Computed values

Compound, Symmetry, Case, Functional, Result, experiment
Ta2O5, I4/mmm, at 5 GPa, DFT (PBEsol), lattice parameter a 5.227 angstrom; length of lattice vector c 9.357 angstrom; calculated density 5.740 g cm⁻³; average nearest-neighbor distance 1.889 angstrom; minimum first-shell distance around Ta 1.862 angstrom; longest Ta bond length in the first coordination shell 1.909 angstrom, Ta2O5 (orthorhombic) at ambient pressure: density = 8 g/cm³
MgMnTe2, P-4m2, -, DFT (PBE), lattice parameter a 4.519 angstrom; length of lattice vector c 6.395 angstrom; calculated density 4.253 g cm⁻³; average nearest-neighbor distance 2.747 angstrom; minimum first-shell distance around Te 2.725 angstrom; longest Te bond length in the first coordination shell 2.812 angstrom, -
ordered Hf0.5Zr0.25Ti0.25O2, "Cm, No. 8", -3% equibiaxial strain in (010), DFT (r2SCAN), lattice parameter a 10.71 angstrom; unit cell dimension b 4.035 angstrom; length of lattice vector c 7.633 angstrom; calculated density 6.715 g cm⁻³; average nearest-neighbor distance 1.972 angstrom; minimum first-shell distance around Ti 1.878 angstrom, -
PdAuBi8, "C222, No. 21", -, DFT (r2SCAN), lattice parameter a 6.668 angstrom; unit cell dimension b 12.86 angstrom; length of lattice vector c 6.825 angstrom; calculated density 11.21 g cm⁻³; average nearest-neighbor distance 2.928 angstrom; minimum first-shell distance around Au 2.969 angstrom, -
SnPt2S2Te3Se, -, 2D sheet, DFT (r2SCAN), lattice parameter a 6.597 angstrom; unit cell dimension b 6.606 angstrom; average nearest-neighbor distance 2.529 angstrom; out-of-plane distance between the outermost atoms 3.219 angstrom; minimum first-shell distance around S 2.401 angstrom; longest S bond length in the first coordination shell 2.586 angstrom, -
Lu2GaScO6, "P-6m2, No. 187", -, DFT-LDA, lattice parameter a 3.447 angstrom; length of lattice vector c 11.79 angstrom; calculated density 7.672 g cm⁻³; average nearest-neighbor distance 2.012 angstrom; minimum first-shell distance around Ga 1.874 angstrom; longest Ga bond length in the first coordination shell 1.990 angstrom, -
ordered Se1.5S5.5As, "P-1, No. 2", uniaxial [001] strain of +0.8%, PBE+D3(BJ), lattice parameter a 7.756 angstrom; unit cell dimension b 9.542 angstrom; length of lattice vector c 11.16 angstrom; calculated density 3.402 g cm⁻³; average nearest-neighbor distance 2.195 angstrom; minimum first-shell distance around As 2.139 angstrom, -
MnFePtCo5, Pmmm, +1% uniaxial strain along [010], DFT (PBE), lattice parameter a 3.591 angstrom; unit cell dimension b 5.176 angstrom; length of lattice vector c 5.158 angstrom; calculated density 10.40 g cm⁻³; average nearest-neighbor distance 2.493 angstrom; minimum first-shell distance around Pt 2.579 angstrom, -